Computed values

## tetragonal LaAsO₄ (I4₁/amd)
DFT (r2SCAN) results
static dielectric constant κ: 10.5

## trigonal In₂GaPBi₂ (P3m1)
DFT (r2SCAN) results
remark: without LO-TO splitting
highest phonon wavenumber at q = 0 (without LO–TO splitting): 288 cm⁻¹

## rhombohedral ordered AlP₀.₄As₀.₄Sb₀.₂ (R3m)
rVV10 results
atomic volume: 24.0 A^3/atom

## Ti4CN (I-4m2)
DFT (r2SCAN) results
ab-plane electron-phonon resistivity at room temperature: 27.92 μΩ cm
phonon resistivity ρph parallel to c at room temperature: 30.52 μΩ cm
e-ph coupling constant: 0.320
electron mean free path (EMFP) at room temperature: 5.436 nm